First-principles data

[r2SCAN] intermetallic CoNiBe₂ in I4/mmm, (114) face, no spin: γ_surf = 3.0 J m⁻²
[r2SCAN] Zr₆S (zirconium sulfide) in F222, (011) face: γ_surf = 1.6 J m⁻²
[r2SCAN] CeGeO₈Zr₂ in I4̄2m, (001) face: γ_surf = 1.1 J m⁻²
[r2SCAN] ordered Ge₀.₇₅Si₀.₂₅O₂ in Immm, (011) face: γ_surf = 1.2 J m⁻²
[r2SCAN+rVV10] Be₅F₁₂LiNO in P1, (110) face (remark: may be polar): γ_surf = 0.5 J m⁻²
[r2SCAN] AgCuGa₂O₄ (silver copper gallium oxide) in P6̄m2, (213̄0) face: γ_surf = 1.1 J m⁻²
[r2SCAN] B₃F₅O₂ in P2₁, (104) face: γ_surf = 0.1 J m⁻²
[r2SCAN] MnAg3 in Imma, (001) surface: γ_surf = 1.0 J m⁻²
[r2SCAN+rVV10] INbTe₃ in C2/c, (010) face: γ_surf = 0.1 J m⁻²
[r2SCAN+rVV10] intermetallic Pb₄Bi₃ in I4̄3d, (411) face: γ_surf = 0.5 J m⁻²
[r2SCAN+rVV10] BiTiSe₂ (bismuth titanium selenide) in R3̄m, (011̄2) face: γ_surf = 0.5 J m⁻²
[r2SCAN] Pb2ScSbO6 in Pa-3, (111) surface (remark: perhaps lowered by a distortion): γ_surf = 1.1 J m⁻²
[r2SCAN+U] Na₂MgMnF₆ (sodium magnesium manganese fluoride) in P2₁/c, (110) face: γ_surf = 0.6 J m⁻²
[r2SCAN] TiReC₂ (titanium rhenium carbide) in P6₃/mmc, (202̄3) face: γ_surf = 2.0 J m⁻²
[PBEsol] Y₆Al₂O (yttrium aluminum oxide) in Fm3̄m, (110) face (remark: perhaps lowered by a distortion): γ_surf = 1.3 J m⁻²
[r2SCAN] intermetallic TiNbRu₂ in Cmmm, (041) face: γ_surf = 2.3 J m⁻²
[r2SCAN+rVV10] TiGeCl6 in R3, (10-14) surface: γ_surf = 0.2 J m⁻²
[r2SCAN] Ca₂BiNbO₆ (calcium bismuth niobium oxide) in P2₁/c, (100) face: γ_surf = 0.8 J m⁻²
[r2SCAN+rVV10] intermetallic BaAu₂ in P6/mmm, (101̄2) face: γ_surf = 0.8 J m⁻²
[r2SCAN] Si2BP in I-42d, (114) surface (remark: may be polar): γ_surf = 1.8 J m⁻²
[r2SCAN+rVV10] V7SbO20 in P1, (-111) surface: γ_surf = 0.9 J m⁻²
[r2SCAN] BeGeN2 in Pmc21, (011) surface (remark: may be polar): γ_surf = 2.8 J m⁻²
[r2SCAN] ordered Sn₀.₅Ge₀.₅Te in R3m, (011̄2) face: γ_surf = 0.2 J m⁻²
[r2SCAN+rVV10] Co2AlRh3S8 in R3m, (0001) surface: γ_surf = 0.9 J m⁻²
[r2SCAN+rVV10] ordered Ta₀.₅Nb₀.₅As in Imm2, (001) face: γ_surf = 2.4 J m⁻²
[PBEsol] MgAl3GeN5 in P21, (10-3) surface: γ_surf = 2.0 J m⁻²
[r2SCAN+rVV10] Sn2TeSe in P21/c, (120) surface: γ_surf = 0.4 J m⁻²
[r2SCAN] C₃ClSTa₄ in R3m, (0001) face: γ_surf = 0.1 J m⁻²
[r2SCAN+rVV10] CsGa₅Sb₆ (cesium gallium antimonide) in P4₂/nnm, (001) face (remark: may be polar): γ_surf = 0.7 J m⁻²
[r2SCAN] CoNi₃Si₈ (cobalt nickel silicide) in Pm3̄m, (110) face, no spin: γ_surf = 1.5 J m⁻²
[r2SCAN] MnGa₂SnN₄ (manganese gallium tin nitride) in I4̄2m, (110) face: γ_surf = 1.6 J m⁻²
[r2SCAN] intermetallic Hf₂IrAl₃ in P2₁/m, (201̄) face: γ_surf = 1.8 J m⁻²